Simulation summary

[optPBE-vdW] Si2GeSn in Pmm2, Bi substituting for Sn (next to 2 Ge and 2 Sn), 1 in 8: DOS within ~0.4 eV of E_F = 0.193 states/eV per atom